HSEsol gives rutile vanadium dioxide a maximum local spin moment of 1.029 Bohr magnetons.

WC gives F4 Mg1 Mn1 (010) in C2/c (t_film = 10.8 Å) a maximum local spin moment of 4.660 Bohr magnetons.

PBEsol predicts that a (010) slab of strontium iron niobate (Sr2FeNbO6) in P21/c (t_film = 5.6 Å) (remark: not the ground state) has a maximum local spin moment of 3.554 Bohr magnetons.

LDA gives a two-dimensional crystal of CdI2-type cobalt dibromide (2L) a maximum local spin moment of 2.404 Bohr magnetons.